Computed values

Formula; Functional; Remark; Result
Hf₄CuSi₄/InGaP₂(001) interface; DFT-r2SCAN; -; specific interfacial energy 0.23 J/m²
4H silicon carbide (0001)A on a hexagonal molybdenum ditelluride (0001) substrate; r²SCAN+rVV10; -; "work of separation (WoS) 0.68 J/m²; minimum atom–atom distance between film and substrate 2.12 Å; interfacial dipole 0.65 eV"
Cu₆Sn₅(100) on a RuIn₃(101) substrate; r²SCAN+rVV10; this method failed a lab check: work of separation; work of separation (WoS) 2.23 J/m²
lanthanum dihydride (110) on a zinc oxide (112̄0) substrate; r²SCAN+rVV10; this method failed a lab check: work of separation; work of separation (WoS) 1.88 J/m²
GeAsSe(001) on a copper zinc germanium sulfide (001) substrate; r²SCAN+rVV10; -; "work of separation (WoS) 0.54 J/m²; minimum atom–atom distance between film and substrate 2.48 Å; interfacial dipole -0.42 eV"
amorphous SiO₂/largely crystalline HfO₂ with a mixed oxide layer of 75% Ba and 25% Ta; DFT-r2SCAN; a learned potential made the glass; "ΔVt -1.090 V; increase in stack thickness 3.189 Å; excess energy per cation over the crystalline oxide -1.317 eV"
Fe(110) on BaO-ended BaTiO3(001) (cubic perovskite structure); r²SCAN+rVV10 with HSE06 band edges; -; φBn 0.17 eV
Cu₃Al(001) on a SrZn₂P₂(101̄1) substrate; r²SCAN+rVV10; -; "minimum atom–atom distance between film and substrate 2.42 Å; interfacial dipole 1.35 eV"